* CH3NCCH adsorbed on Ru(10-11): r2SCAN+rVV10//rev-vdW-DF2 (remark: the same calculation in rev-vdW-DF2 missed its lab check) E_form (ref. CH4(g), NH3(g), H2(g)) 2.26 eV
* H2O/2OH defect from one additional water molecule in amorphous In-Ga-Zn-O (cation composition 1:3:2), at a site beside a void where it rests at charge 0 as two hydroxyls, with O bonded to Ga at 1.91 Å, Zn at 2.05 Å, and O bonded to Zn at 2.03 Å, Zn at 2.06 Å, In at 2.17 Å, Fermi level at the conduction band minimum, against water vapour: HSE (remark: a learned potential made the glass; not checked against measurements, and a related check on crystals missed; without dispersion; one site in one model; includes a lasting rearrangement of the glass) formation energy in charge state 0 -1.17 eV
* one N atom replacing one O atom in amorphous In-Ga-Zn oxide (In:Ga:Zn atomic ratio 3:1:1), O site with d(O–Zn) = 1.92 Å and d(O–In) = 2.06, 2.08 Å in the defect-free cell, εF at CBM, μ = ½E(N2) and ½E(O2): HISS (remark: a learned potential made the glass; not checked against measurements, and a related check on crystals missed; a single hole may be bound too weakly; one site in one model) formation energy in charge state 0 4.62 eV
* CHC adsorbed on Mo(110): r2SCAN+rVV10//rev-vdW-DF2 (remark: the same calculation in rev-vdW-DF2 missed its lab check) formation energy with CH4(g) and H2(g) as reference states 1.18 eV
* self-trapped holes (a peroxide at charge +2) in amorphous InGaZnO4 of low density (5.24 g/cm³), on atoms within a few Å of an O site at the top of the valence band, originally bonded to Ga at 1.88 Å, Zn at 1.90 Å, In at 2.06 Å, Fermi level at the conduction band minimum, against the perfect film: HSE (remark: a learned potential made the glass; not checked against measurements, and a related check on crystals missed; one site in one model) formation energy in charge state +2 3.16 eV
* an O vacancy near the interface of amorphous HfO2 on amorphous InGa3Zn2O8, 4.2 Å into the amorphous HfO2 from interface 2, at a site bonded to 3 Hf, Fermi level at the VBM of amorphous InGa3Zn2O8, against O2 molecules: HSE (remark: one site in one model; not converged with the cell's size; a lower structure may be missing; not checked against measurements) defect formation energy in charge state +2 -1.59 eV
* one N atom replacing one O atom in amorphous In-Ga-Zn oxide (In:Ga:Zn atomic ratio 5:1:6), O site with d(O–In) = 2.03, 2.09 Å and d(O–Zn) = 2.05, 2.44 Å in the defect-free cell, εF at CBM, μ = ½E(N2) and ½E(O2): DD-PBE0 (remark: a learned potential made the glass; not checked against measurements, and a related check on crystals missed; one site in one model) formation energy in charge state +1 5.35 eV, formation energy in charge state -1 4.09 eV
* Ir(cyclo[CCHCHCHCH])(cod) adsorbed on Ir(211), cod: 1,5-cyclooctadiene: rev-vdW-DF2 (remark: this method missed its lab check; some starts fell apart, so it may be short-lived) formation energy E_f with respect to solid iridium and gaseous CH4 and H2 9.64 eV
* SiBrI adsorbed on the Si-terminated (112) surface of tetragonal MoSi2: rev-vdW-DF2 (remark: this method missed its lab check) energy of formation from HBr(g), SiH4(g), HI(g) and H2(g) -2.47 eV
* SiH3SiH2SiH2 adsorbed on a NiSi(111) surface terminated by nickel and silicon and already carrying 1.9 cyclopentadienyl ligands per square nanometer, lateral cell area: 1.54 nm²: RPBE//rev-vdW-DF2 (remark: the same calculation in rev-vdW-DF2 missed its lab check on clean surfaces) formation energy with SiH4(g) and H2(g) as reference states -0.11 eV
* CH2C(CH)O adsorbed on Rh(111): rev-vdW-DF2 (remark: this method missed its lab check) E_form (ref. CH4(g), H2O(g), H2(g)) 3.35 eV
* CH3CH2CH2CH2 adsorbed on Al/Rh-terminated RhAl(110): RPBE//rev-vdW-DF2 (remark: the same calculation in rev-vdW-DF2 missed its lab check) formation energy with CH4(g) and H2(g) as reference states 3.56 eV
* Al(N(CH3)2)(Me-amd) adsorbed on Al-terminated θ-CuAl2(001), Me-amd: N,N'-dimethylacetamidinate: optB88-vdW//rev-vdW-DF2 (remark: the same calculation in rev-vdW-DF2 missed its lab check) formation energy relative to Al(s), CH4(g), NH3(g) and H2(g) 3.07 eV
* BN adsorbed on the Si-terminated (112) surface of tetragonal WSi2: RPBE//rev-vdW-DF2 (remark: the same calculation in rev-vdW-DF2 missed its lab check; the surface itself rearranges) E_form (ref. BH3(g), NH3(g), H2(g)) 0.03 eV
* interstitial H in amorphous In-Ga-Zn oxide (In:Ga:Zn = 1:2:1), mean over sites, Fermi level at the conduction band minimum, against ½H2: DD-PBE0 (remark: a learned potential made the glass; not checked against measurements; some of its traps are shallow in r2SCAN, and may ionise in a larger cell) formation energy in charge state -1 0.09 eV
* adsorbed CHOH on Si-terminated NiSi2(111): r2SCAN+rVV10//rev-vdW-DF2 (remark: the same calculation in rev-vdW-DF2 missed its lab check) E_form (ref. CH4(g), H2O(g), H2(g)) 2.07 eV